Calculated properties

ScRuIrSi [F-43m] by r2SCAN → C_abs/V of a small sphere in water (400–700 nm) 9.9 μm²/μm³, C_abs/V of a small sphere in water (700–1350 nm) 2.1 μm²/μm³